Compound  Symmetry  System  Theory  Energy released on O2 uptake [eV per molecule]  O2 uptake by weight in the first reaction step [%]
HoCuPF  P4/nmm  species: O2  DFT (r2SCAN)  9.21  1.4